| Formula | Symmetry | Case | Functional | Remark | Result | measured |
|---|---|---|---|---|---|---|
| Ba₄InO (001) surface | I4₁/a | 4.5 Å film | DFT-HSE06 | - | electronic DOS in a window of about ±0.2 eV centered on the Fermi energy 0.494 states/eV per atom | - |
| Sc₂Ge₃S₃Te₃ | R3m | manganese-for-scandium substitution (3-fold site), 1 in 6 | rVV10 | - | lattice parameter along the a axis 3.956 Å; lattice parameter c 63.02 Å; ⟨d⟩ from the doped site to its 3 NNs 2.425 Å; relative change in volume per atom -0.315 % | - |
| YScGa | Pnma | - | DFT-HSE06 | doubtful: it includes the strain energy of another functional's geometry | formation energy per atom -0.55 eV per atom | - |
| Ru₄Pt (10-10) surface | P6₃/mmc | 4.7 Å film | DFT-PBEsol | - | E_vac − EF 5.17 eV | - |
| CaLa₅Au₆ (001) surface | Immm | 15.7 Å film | DFT-r2SCAN | doubtful | electronic DOS in a window of about ±0.2 eV centered on the Fermi energy 0.731 states/eV per atom | - |
| Sc2V2GeSi | P4mm | neutral Sc vacancy (9-fold site), 24-atom cell | DFT-r2SCAN | - | mean radial shift ⟨Δr⟩ of the defect's first neighbours (negative if inward) -0.015 Å; displacement d_max of the most displaced host atom 0.054 Å | - |
| As₄SeS₃Br₄ | Cm | - | HSE06+D3 | - | volume per atom 27.7 Å^3/atom | - |
| CsHgBrICl | P21/m | - | DFT-PBEsol | - | transverse elastic wave velocity in the polycrystal 0.729 km/s; Debye temperature from elastic constants 69.92 K | - |
| lead sesquioxide | Pnma | - | SevenNet-l3i5 (machine-learned potential) | - | formation energy per atom -0.94 eV per atom | Pb2O3 (P21/c): formation enthalpy -491.7 kJ/mol (298 K) |
| VCo₂Si₃ | R3m | platinum-for-cobalt substitution (next to 7 Si and 1 V), 1 in 8 | DFT (LDA) | doubtful: it includes the strain energy of another functional's geometry | substitutional energy -0.16 eV | - |
| CmPd₃ (111) surface | Pm-3m | 9.4 Å film | DFT-HSE06 | not the ground state; doubtful: it includes the strain energy of another functional's geometry | surface formation energy 1.26 J/m² | - |
| hexagonal perovskite Ba₅Nb₄O₁₅ | - | - | r2SCAN+rVV10 | - | formation energy per atom -3.28 eV per atom | - |
| MgTi4N5 | Immm | (010) surface, 4.2 Å film | DFT-PBEsol | - | electronic DOS in a window of about ±0.2 eV centered on the Fermi energy 0.303 states/eV per atom | - |
| In₃Al₃P₄As₂ | P3m1 | silicon-for-phosphorus substitution (site 4 of 4), 1 in 12 | DFT-r2SCAN | - | lattice parameter along the a axis 4.062 Å; lattice parameter c 20.13 Å; ⟨d⟩ from the doped site to its 4 NNs 2.502 Å; relative change in volume per atom 0.459 % | - |
| HP2-silicon disulfide | - | iridium-for-silicon substitution (site 1 of 3), 1 in 12 | DFT-HSE06 | - | theoretical largest gap near EF 1.358 eV; theoretical HOMO-LUMO energy gap ΔEHL 1.358 eV; total spin magnetic moment of the cell 1 μB; largest atomic spin magnetic moment 0.433 μB | - |
| ordered NbSe₀.₇₅S₁.₂₅ | Cm | - | HSE06+D3(BJ) | - | formation energy per atom -1.11 eV per atom | - |
| BaPdSi | P213 | Ge substituting for Si, 1 in 8 | DFT-r2SCAN | - | lattice parameter along the a axis 6.715 Å; ⟨d⟩ from the doped site to its 3 NNs 2.486 Å; relative change in volume per atom 0.549 % | - |
| Ti2Cr2C3N | R-3m | - | DFT-PBEsol | - | second-order elastic constant C33 561.1 GPa; second-order elastic constant C44 189.1 GPa; polycrystalline Poisson's ratio ν (Hill average) 0.250; polycrystalline longitudinal sound velocity 9.848 km/s; transverse elastic wave velocity in the polycrystal 5.684 km/s; Debye temperature from elastic constants 908.8 K | - |
| ordered Ba₀.₅Sr₀.₂₅Ca₀.₂₅ | P4/mmm | yttrium-for-strontium substitution, 1 in 8 | DFT-PBEsol | - | electronic DOS in a window of about ±0.4 eV centered on the Fermi energy 1.489 states/eV per atom | - |
| Ru₃RhAl₄ | I4/mmm | neutral rhodium vacancy, 40-atom cell, from the pure elements | DFT-HSE06 | doubtful: it includes the strain energy of another functional's geometry | formation energy 3.27 eV | - |
| Pd₃Tl₂Se₂ | R-3m | - | DFT-PBEsol | - | formation energy per atom -0.35 eV per atom | - |
| MgTiFe₄ | F-43m | neutral iron vacancy, 24-atom cell, from the pure elements | DFT-r2SCAN | doubtful | formation energy 1.77 eV | - |
| Pd₂Cu₇ (11-20) surface | P-31m | 9.0 Å film | DFT-PBEsol | - | electronic DOS in a window of about ±0.2 eV centered on the Fermi energy 0.368 states/eV per atom | - |
| Y₃NiGa₃Si₂ | P-62m | - | DFT (LDA) | - | electronic DOS in a window of about ±0.2 eV centered on the Fermi energy 0.466 states/eV per atom | - |